Simulation summary

In2Hf3S6 (C2/m); r2SCAN; permittivity at 633 nm (ε1) 5.1; permittivity at 633 nm (ε2) 2.3
ilmenite-type MgO3Sn (R-3); r2SCAN; electron effective mass 0.33 m_e
BaAu2Al (Pnma); r2SCAN; states at Fermi level with spin-orbit coupling 0.43 per eV per atom
Y3CoBi (P21/m); r2SCAN+rVV10; states at the Fermi level 0.72 per eV per atom
CaTa6C3S6 (C2/m); r2SCAN; colour CIELAB (L*) 61; colour CIELAB (a*) -2; colour CIELAB (b*) -9; colour CIELAB (C*) 9
NiPu2Sb4 (P-4m2); r2SCAN+rVV10; volume 24.7 Å³/atom
RbLiPb2Cl6 (R3); r2SCAN + SOC; valence spin splitting 4 meV; valence spin splitting coefficient α 0.14 eV Å; conduction spin splitting 300 meV; conduction spin splitting coefficient α 1.3 eV Å
BK3P2 (C2/c); r2SCAN+rVV10; elastic constant (C44) 12.3 GPa; elastic constant (C55) 15.2 GPa; elastic constant (C66) 7.1 GPa; elastic constant (C15) -10.7 GPa; elastic constant (C25) 1.5 GPa; elastic constant (C35) 1.9 GPa
K2PbNi(NO2)6 (Fm-3); r2SCAN+U; highest NQR line (N) 4.10 MHz; field gradient Vzz (O) -19.6 ×10²¹ V/m²; field gradient's asymmetry (O) 0.60; quadrupole coupling size (O) 12.1 MHz; highest NQR line (O) 3.42 MHz
GaNpSn2Br8 (P2/m); HSE06; theoretical band gap 2.66 eV
Cu2InLaSi (P4/nmm); r2SCAN; field gradient Vzz (La) 7.32 ×10²¹ V/m²; field gradient's asymmetry (La) 0.00; quadrupole coupling size (La) 36.5 MHz; highest NQR line (La) 7.82 MHz; field gradient Vzz (In) -8.73 ×10²¹ V/m²; field gradient's asymmetry (In) 0.00
RhZn15 (P-6m2); r2SCAN; colour CIELAB (L*) 85; colour CIELAB (a*) 0.00; colour CIELAB (b*) -3; colour CIELAB (C*) 3
DyFe6Sn6 (Cmcm); r2SCAN; states at the Fermi level 0.36 per eV per atom
orthorhombic Ca2Si (Pnma); r2SCAN; elastic constant (C44) 21.8 GPa; elastic constant (C55) 22.5 GPa; elastic constant (C66) 35.5 GPa
Ge2Rh8Sn (Immm); r2SCAN; theoretical band gap with spin-orbit coupling 0.00 eV
As3PPd4Sr2 (P-4m2); r2SCAN; electrons per atom (filled shells, Pd 4d) 9.3; band centre from the Fermi level (filled shells, Pd 4d) -3.42 eV; electrons per atom (filled shells, As 4s) 1.7; band centre from the Fermi level (filled shells, As 4s) -11.30 eV; electrons per atom (filled shells, As 4p) 3.8; band centre from the Fermi level (filled shells, As 4p) -3.50 eV